First-principles data

Q: What does r2SCAN+rVV10 with HSE06 band edges give for vanadium at the Sb position in BiSb₇Te₁₂ (C2/m) (on the 8j site with fractional coordinates 0.1, 0.25, 0.81) (remark: further charges may be stable)?
A: The unpaired electrons (charge -1) is 3.

Q: What does r²SCAN give for the (001) surface of YAlSi (Cmcm) (ending in YSi over Al)?
A: The work function is 3.6 eV.

Task: estimate the r2SCAN+rVV10 with HSE06 band edges result for As at the Se position (AsSe) in NbK₃Se₄ (Pnma) (Wyckoff 4c, x = 0.48, y = 0.25, z = 0.08, in the chemical potential limit that most favors the defect) (remark: further charges may be stable).
Answer: formation energy with Fermi level at valence band top (charge 0) 1.11 eV and formation energy with Fermi level at valence band top (charge -1) 2.60 eV

Task: estimate the PBE0 result for the P-Ge pair (PSi–GeSi) in β-Si₃N₄ (remark: Ge_Si–P_Si(-5) has rearranged away from the named sites; some electrons of Ge_Si–P_Si(-5) may be the host's own; Ge_Si–P_Si(-5) may not be converged; some electrons of P_Si(-3) may be the host's own).
Answer: binding energy (positive if they attract) (Ge_Si(-2) + P_Si(-3) → Ge_Si–P_Si(-5)) -1.58 eV

Q: What does DD-RSH-CAM give for Sr at the Ag position (SrAg) in CdCuAgGeSe₄ (I-4) (remark: further charges may be stable)?
A: The transition level above valence band (+1/0) is 1.12 eV and the transition level below conduction band (+1/0) is 0.00 eV.

Q: What does HSE give for N at the O position (NO) in ScBa₂SbO₆ (Fm-3m)?
A: The transition level above valence band (+1/0) is 1.24 eV, the transition level below conduction band (+1/0) is 4.11 eV, the transition level above valence band (0/-1) is 2.13 eV and the transition level below conduction band (0/-1) is 3.21 eV.

Task: estimate the HSE result for the Sr-Si pair (SrZr–SiZr) in m-ZrO₂.
Answer: binding energy (positive if they attract) (Fermi level at mid-gap) 0.88 eV

Task: estimate the HSE result for a Sc-site vacancy (VSc) in ScAgBaSe₃ (P2₁/m) (remark: further charges may be stable).
Answer: transition level above valence band (-2/-3) 0.71 eV and transition level below conduction band (-2/-3) 0.70 eV

Q: What does r²SCAN give for the N-O pair (Nᵢ–O(N)) in AlN (remark: O_N–N_i(+2) is lower with its parts further apart; the host may rearrange around O_N–N_i(+2); the host may rearrange around O_N–N_i(+1))?
A: The transition level above valence band (+2/+1) is 0.19 eV.

Q: What does r2SCAN+U give for the (11-20) SnGa₂NiO₆ surface (R3) (top layer O, then O and O and, on the other side, top layer O, then O, O and NiGa₂Sn)?
A: The mean surface energy is 1.71 J/m², the filled surface states above valence top is 1.25 eV, the empty surface states below conduction bottom is 0.18 eV and the mean tensile surface stress averaged over directions is 1.3 N/m.

Task: estimate the r²SCAN result for the random-alloy phase of ZnSeS (S fraction 0.255) (F-43m).
Answer: mixing energy 5.9 meV/atom, interaction parameter 0.062 eV per shared site, density 5.02 g/cm³ and volume above Vegard's law -0.1 %

Q: What does r2SCAN with HSE06 band edges give for O vacancy in M'-YTaO4 (P2/c) (site 4g at 0.27 0.44 0.99)?
A: The unpaired electrons (charge +2) is 0.00, the unpaired electrons (charge +1) is 1, the unpaired electrons (charge 0) is 0.00, the unpaired electrons (charge -1) is 1 and the unpaired electrons (charge -2) is 0.00.

Task: estimate the HSE result for Ge on Al's site next to Ge on Al's site in alpha-Al2O3 (R-3c) (remark: some electrons of Ge_Al–Ge_Al(-4) may be the host's own).
Answer: transition level above valence band (-2/-4) 7.91 eV and transition level below conduction band (-2/-4) 0.19 eV

Task: estimate the DD-RSH-CAM result for O vacancy in BiCuO2 (P21/m) (site 2e at 0.8 0.25 0.92) (remark: further charges may be stable).
Answer: transition level above valence band (+2/+1) 0.98 eV, transition level below conduction band (+2/+1) 1.50 eV, transition level above valence band (+1/0) 1.23 eV and transition level below conduction band (+1/0) 1.24 eV

Task: estimate the r²SCAN result for the (10-11) surface of SrMg2P2 (P-3m1) (ending in Mg over P).
Answer: outer atoms move out from slab middle (Mg) -0.31 Å

Task: estimate the r²SCAN result for a dilute Sn impurity in Al₂Pd₅Y (I4/mmm) (remark: it replaces Y).
Answer: heat of solution at saturation 0.27 eV and change of volume -4.4 Å³ per solute atom